Computed values

Ge dangling bond with mixed back-bonding (two Si, one Ge) near SiO2-covered relaxed Si0.5Ge0.5(001), 1.4 Å into the Si0.5Ge0.5 from interface 1, total charge 0, reaction: Ge• + H2O → Ge-OH + H / hybrid DFT (HSE06) (remark: one path at one site in one model; the released atom ends up bonded, not free; not checked against measurements) / energy of the initial state relative to the neutral dangling bond alone and H2O in the gas: 0.20 eV / energy of the transition state relative to the neutral dangling bond alone and H2O in the gas: 1.83 eV / energy of the final state relative to the neutral dangling bond alone and H2O in the gas: 1.01 eV